{"compound": "Sn2ZnHgSb4", "space_group": "I-4, No. 82", "system": "temperature: 300", "method": "Boltzmann equation in PET-MAD, on a structure that the potential relaxed and DFT didn't", "remark": "without scattering by electrons", "mean lattice thermal conductivity at 300 K by the Boltzmann equation in a learned potential [W/(m K)]": 3.34, "lattice thermal conductivity in its best direction at 300 K by the Boltzmann equation in a learned potential [W/(m K)]": 3.43, "lattice thermal conductivity in its worst direction at 300 K by the Boltzmann equation in a learned potential [W/(m K)]": 3.16, "ratio of the best direction's lattice thermal conductivity to the worst's at 300 K by the Boltzmann equation in a learned potential": 1.09, "mean lattice thermal conductivity with one isotope of each element at 300 K by the Boltzmann equation in a learned potential [W/(m K)]": 3.37, "lattice thermal conductivity along a at 300 K by the Boltzmann equation in a learned potential [W/(m K)]": 3.43}
{"compound": "BaSrLaSc2AlO8", "space_group": "Pc", "system": "temperature: 300", "method": "Boltzmann equation in PET-MAD, on a structure that the potential relaxed and DFT didn't", "mean lattice thermal conductivity at 300 K by the Boltzmann equation in a learned potential [W/(m K)]": 2.14, "lattice thermal conductivity in its best direction at 300 K by the Boltzmann equation in a learned potential [W/(m K)]": 2.66, "lattice thermal conductivity in its worst direction at 300 K by the Boltzmann equation in a learned potential [W/(m K)]": 1.81, "ratio of the best direction's lattice thermal conductivity to the worst's at 300 K by the Boltzmann equation in a learned potential": 1.47, "mean lattice thermal conductivity with one isotope of each element at 300 K by the Boltzmann equation in a learned potential [W/(m K)]": 2.14, "mean width of the phonons, as a share of their frequency, at 300 K by the Boltzmann equation in a learned potential [%]": 3.10}
{"compound": "Ca3Li5RbB21F6", "space_group": "P4/mmm, No. 123", "system": "temperature: 300", "method": "Boltzmann equation in PET-MAD, on a structure that the potential relaxed and DFT didn't", "remark": "without scattering by electrons", "mean lattice thermal conductivity at 300 K by the Boltzmann equation in a learned potential [W/(m K)]": 5.43, "mean lattice thermal conductivity with one isotope of each element at 300 K by the Boltzmann equation in a learned potential [W/(m K)]": 6.36}